Formula & System & Functional & Remark & Result \\
\hline
hydroxylated wurtzite ZnO(0001) surface with 5.6 OH per nm² in bridge sites & surface Zn atom (bonded to 3 O, and to N of the adsorbate; 1.1 Å below the adsorbate-free surface's top heavy atom) beside the adsorbed product of the step O-H* + In(NMe2)3 → O-In(NMe2)2* + HNMe2, at a coverage of 0.92/nm² & HSE06 ΔSCF on r²SCAN+rVV10 geometries & its lab check passed, but had no case like this; the slab has an unscreened polarization field; the slab's own field lowers the top's lines by roughly 0.2 eV against the substrate's; the product may have lower forms; less sure, as electrons probably drifted into a level that the hole pulls down & ΔEB(Zn 2p3/2) relative to the substrate line 0.28 eV \\
the gas-phase dissociative ionization e⁻ + WO2(OtBu)2 → WO2(OtBu) + OtBu⁺ (rearranged) + 2 e⁻ & - & PBE0-D3(BJ)//ωB97X-D3(BJ) & not checked against measurements & thermochemical threshold at 0 K 10.62 eV \\